DFT results

Crystal & Symmetry & Method & Result \\
\hline
InAlO3 & P63/mmc & r2SCAN+rVV10 & volume 10.8 Å³ per atom \\
SrBe3O4 & P-62c & r2SCAN, of the electrons alone, at long wavelengths & refractive index 1.726; birefringence 0.015 \\